DFT results

AlMnN2 in I-42d, No. 122 by r2SCAN meta-GGA → energy of formation -0.92 eV per atom
Sn4TiO6 in P-42_1c, No. 114 by r2SCAN meta-GGA → energy of formation -1.89 eV per atom
PtPb8O8 in P-4m2, No. 115 by r2SCAN+rVV10 → energy of formation -1.04 eV per atom
Zn24Zr8H in P4/mmm, No. 123 by r2SCAN meta-GGA → energy of formation -0.28 eV per atom
TaSm3O7 in Cmcm, No. 63 by PBE0 → energy of formation -3.50 eV per atom
MnTe2 in P-3m1 by r2SCAN+U → energy of formation -0.29 eV per atom [experimental value: MnTe2 (Pa-3): formation enthalpy -125.6 kJ/mol]
La6C2As5H6 in R-3m by r2SCAN+D4 → energy of formation -1.06 eV per atom
YWN3 in C2/c by HSE06 hybrid DFT → energy of formation -1.03 eV per atom
HgMo3Ti3 in P4/nmm, No. 129 by r2SCAN meta-GGA → energy of formation -0.07 eV per atom
Ga16Co15U in Fm-3m, No. 225, spin polarization neglected by r2SCAN meta-GGA → energy of formation -0.04 eV per atom
Ti9Ir7N2 in Pm-3m by r2SCAN meta-GGA → energy of formation -0.97 eV per atom
Ti6Sr2O13 in C2/m, No. 12 by r2SCAN+U+rVV10 → energy of formation -3.33 eV per atom
Sn3HgAg7GdTe4Se8 in P1, No. 1 by r2SCAN meta-GGA → energy of formation -0.38 eV per atom
Hf4Ca3SrO12 in Pm, No. 6 by r2SCAN meta-GGA → energy of formation -3.65 eV per atom
Sc7PtPdBi7Sr16O48 in P1, No. 1 by r2SCAN meta-GGA → energy of formation -2.55 eV per atom
Au3La3Sb4 in I-43d, No. 220 by r2SCAN+rVV10 → energy of formation -1.09 eV per atom
Ga4Au7Ni12 in C2/m, No. 12 by r2SCAN meta-GGA → energy of formation -0.09 eV per atom
Pd2YSr in Pmmn, No. 59 by r2SCAN meta-GGA → energy of formation -0.76 eV per atom
Tc3Ge in P6_3/mmc, No. 194 by r2SCAN meta-GGA → energy of formation 0.06 eV per atom
Mo7Tc2Pb in P4/nmm by DFT (PBEsol) → energy of formation 0.07 eV per atom
FeMnYO4 in Pnma, No. 62 by r2SCAN meta-GGA → energy of formation -2.53 eV per atom
Al3ZnCu2PdRh in P4/nmm, No. 129 by r2SCAN meta-GGA → energy of formation -0.59 eV per atom
SnNi5Si in P4/mmm, No. 123 by r2SCAN meta-GGA → energy of formation -0.27 eV per atom
TiSi2O6 in C2/c, No. 15 by HSE06 hybrid DFT → energy of formation -2.99 eV per atom